{"compound": "CSiO₄", "space_group": "#164", "method": "BLYP", "mean electron effective mass [m_e]": 0.46}
{"compound": "B₄N₃P", "space_group": "#166", "method": "DFT-LDA", "mean electron effective mass [m_e]": 0.67}
{"compound": "TaNbO₅ (tantalum niobium oxide)", "space_group": "#11", "system": "+3.38% [010]/[100] shear strain", "method": "DFT (PBE)", "mean electron effective mass [m_e]": 0.65}
{"compound": "YScGaN₃ (yttrium scandium gallium nitride)", "space_group": "#44", "method": "DFT (PBEsol)", "mean electron effective mass [m_e]": 0.34}
{"compound": "CdZnAl₄O₈ (cadmium zinc aluminum oxide)", "space_group": "#216", "method": "rSCAN", "mean electron effective mass [m_e]": 0.35}
{"compound": "Ga7PAs6", "space_group": "R3m", "method": "PBE+D3(BJ)", "mean electron effective mass [m_e]": 0.03}
{"compound": "Li₂H₂NCl", "space_group": "#6", "method": "vdW-DF", "mean electron effective mass [m_e]": 0.40}
{"compound": "In4Ga4S3Se5", "space_group": "P3m1", "system": "+2.25% shear strain between [1-100] and [0001]", "method": "RPBE+D3", "mean electron effective mass [m_e]": 0.14}
{"compound": "normal spinel magnesium gallate", "method": "DFT-LDA", "mean electron effective mass [m_e]": 0.29}
{"compound": "B₃N₂P", "space_group": "#38", "method": "PBE+D3(BJ)", "mean electron effective mass [m_e]": 0.21}
{"compound": "InGaO₃ (indium gallium oxide)", "space_group": "#161", "system": "(0001)-plane biaxial strain: +1.5%", "method": "GLLB-SC", "mean electron effective mass [m_e]": 0.23}
{"compound": "ZrSnHf₂Si₂O₁₂", "space_group": "#5", "method": "DFT (PBE)", "mean electron effective mass [m_e]": 0.92}